DFT results

Crystal, Symmetry, Case, Method, Result
barium thioaluminate (100), #125, 7.7 Å thin film, HSE06, surface energy γ 0.22 J/m^2
V5Mo2, -, "slab model of the (100) surface, roughly 9 Å in thickness, a {332} face of the cubic parent, outermost vanadium substituted with chromium", HSE06, electron work function 4.15 eV